| compound | symmetry | case | theory | remark | result |
|---|---|---|---|---|---|
| InGaO<sub>3</sub> | R32 | point defect Pb<sub>Ga</sub>, on 1 of 8 sublattice sites | PBE+D3(BJ) | doubtful | total spin magnetic moment of the cell 0.481 μB; largest on-site spin moment 0.115 μB |
| GaAlO<sub>3</sub> | P2<sub>1</sub> | point defect N<sub>O</sub> (next to 1 Al and 2 Ga), doped with 16.7% nitrogen | r²SCAN+rVV10 | - | total spin magnetic moment of the cell 1 μB; largest on-site spin moment 0.597 μB |
| NaYS2 | R-3m | Cd substituting for Na, 25% Cd | WC | doubtful | total spin magnetic moment of the cell 0.376 μB; largest on-site spin moment 0.107 μB |
| HfSi5N8 | I-4 | neutral N vacancy (next to 3 Si), 28-atom cell | DFT (LDA) | - | total spin magnetic moment of the cell 0.992 μB; largest on-site spin moment 0.371 μB |
| titanium orthosilicate (TiSiO<sub>4</sub>) | I-4 | point defect Al<sub>Si</sub>, on 1 of 4 sublattice sites | DFT-PBE | doubtful | total spin magnetic moment of the cell 0.173 μB; largest on-site spin moment 0.010 μB |
| wolframite indium tantalate | - | point defect Va<sub>In</sub><sup>0</sup>, supercell size: 24 atoms | DFT-r2SCAN | - | total spin magnetic moment of the cell 3 μB; largest on-site spin moment 0.617 μB |
| CaMg<sub>5</sub>Te<sub>6</sub> | Cm | point defect Ga<sub>Mg</sub> (site 5 of 5), doped with 10% gallium | DFT-PBEsol | doubtful | total spin magnetic moment of the cell 0.335 μB; largest on-site spin moment 0.076 μB |
| RbMg<sub>2</sub>AsSe | I-4m2 | point defect Va<sub>As</sub><sup>0</sup>, 25-atom supercell, -1% in-plane biaxial strain, (001)-oriented in the ordered crystal's frame | DFT-r2SCAN | - | total spin magnetic moment of the cell 1 μB; largest on-site spin moment 0.048 μB |
| wurtzite aluminum nitride | - | point defect N<sub>i</sub><sup>0</sup>, supercell size: 36 atoms | PBE+D3(BJ) | - | total spin magnetic moment of the cell 1 μB; largest on-site spin moment 0.654 μB |
| wurtzite CdS | P63mc | Au substituting for Cd, 1 in 18 | PBE+D3 | doubtful: the moment doesn't fit the electron count, so bands are partly filled on this k-mesh | total spin magnetic moment of the cell 0.784 μB; largest on-site spin moment 0.203 μB |
| Bi2Ti4O11 | C2/m | Pb substituting for Bi, 1 in 4 | DFT-r2SCAN | doubtful | total spin magnetic moment of the cell 1 μB |
| spinel cadmium indate | Fd-3m | point defect Va<sub>In</sub><sup>0</sup>, supercell size: 28 atoms | BLYP | - | total spin magnetic moment of the cell 3 μB; largest on-site spin moment 0.427 μB |
| 3C-SiC | F-43m | N substituting for C, 3.7% N | DFT-r2SCAN | doubtful | total spin magnetic moment of the cell 0.000 μB; largest on-site spin moment 0.000 μB |
| manganese aluminate spinel | - | point defect Va<sub>Al</sub><sup>0</sup>, supercell size: 56 atoms | DFT-r2SCAN | doubtful | total spin magnetic moment of the cell 0.002 μB; largest on-site spin moment 3.865 μB |
| ZrTi<sub>2</sub>S<sub>6</sub> | P-3m1 | point defect Br<sub>S</sub> (site 2 of 3), doped with 16.7% bromine | rev-vdW-DF2 | doubtful | total spin magnetic moment of the cell 0.241 μB; largest on-site spin moment 0.117 μB |
| potassium tetrafluoronickelate(II) (K<sub>2</sub>NiF<sub>4</sub>) | Fmmm | point defect H<sub>i</sub><sup>0</sup>, supercell size: 28 atoms | PBEsol+U | - | total spin magnetic moment of the cell 1 μB; largest on-site spin moment 1.837 μB |